First-principles data

At the r²SCAN+rVV10 level, CdHgZnSe$_{3}$ in Imm2, No. 44 shows a calculated widest gap near the Fermi level of 0.527 eV and a calculated gap between filled and empty levels of 0.527 eV.

At the HSEsol level, LiLa$_{4}$CuO$_{8}$ in Cmmm, No. 65 shows a calculated widest gap near the Fermi level of 2.444 eV and a calculated gap between filled and empty levels of 2.444 eV.

According to r2SCAN meta-GGA, a neutral missing tellurium atom (next to 1 Cd and 3 Zn) in MgCdZnTe$_{3}$ in P3m1, No. 156 (24-site supercell) has a calculated widest gap near the Fermi level of 1.507 eV and a calculated gap between filled and empty levels of 1.507 eV.

According to HSE06 hybrid DFT, a neutral tungsten self-interstitial in ordered WS$_{1.25}$Se$_{0.75}$ in P3m1, No. 156 (36-site supercell) (remark: doubtful: the step to a band edge, which was taken from another method's bands, may not hold here) has a calculated widest gap near the Fermi level of 0.324 eV and a calculated gap between filled and empty levels of 0.024 eV.

According to DFT-LDA, Si substituting for Ga in GaBAs2 in R3m (1 in 7) has a calculated widest gap near the Fermi level of 0.261 eV and a calculated gap between filled and empty levels of 0.000 eV.

At the r2SCAN meta-GGA level, a neutral Al vacancy (4-fold site) in θ-Al2O3 in C2/m (30-atom cell) shows a calculated widest gap near the Fermi level of 4.360 eV and a calculated gap between filled and empty levels of 0.565 eV. In experiments on undoped Al2O3 (θ, C2/m), the band gap is 7.4 eV.

According to PBE+D3, a sulfur atom occupying an oxygen lattice site (next to 6 Mg) in ordered Mg$_{0.75}$Zn$_{0.25}$O in Pm-3m, No. 221 (on 1 of 16 sublattice sites) has a calculated widest gap near the Fermi level of 1.925 eV and a calculated gap between filled and empty levels of 1.925 eV.

According to PBE+D3(BJ), a neutral missing tin atom (site 5 of 5) in MgSn$_{5}$O$_{6}$ in Cm, No. 8 (36-site supercell) has a calculated widest gap near the Fermi level of 0.858 eV and a calculated gap between filled and empty levels of 0.000 eV.

At the PBE0 level, a neutral missing lanthanum atom in LaYO$_{3}$ (lanthanum yttriate) in P2/m, No. 10 (30-site supercell) shows a calculated widest gap near the Fermi level of 3.274 eV, a calculated gap between filled and empty levels of 2.678 eV, a net spin moment of the cell of 1 μB and a largest spin moment on one atom of 0.427 μB.

According to HSEsol, a neutral missing oxygen atom in cubic lanthanum sesquioxide in Ia-3, No. 206 (40-site supercell) has a calculated widest gap near the Fermi level of 3.668 eV and a calculated gap between filled and empty levels of 0.912 eV. Experimentally, La2O3 (C-form, Ia-3) has an optical gap of 5.6 eV (film, onset of strong absorption, UV absorption edge).

At the DFT (PBE) level, Mg3Cd5Se2Te6 in Cm shows a calculated widest gap near the Fermi level of 0.733 eV and a calculated gap between filled and empty levels of 0.733 eV.

According to r²SCAN+rVV10, an arsenic atom occupying a sulfur lattice site (site 4 of 4) in HfSnS$_{4}$ in P3m1, No. 156 (6.25% As-doped) has a calculated widest gap near the Fermi level of 0.724 eV and a calculated gap between filled and empty levels of 0.000 eV.